Calculated properties

La4Pd3Ru in Pmm2, no. 25 was studied in r2SCAN, where its interband ε_2 at 3 eV equals 13 and its interband ε_2 at 5 eV equals 7.8.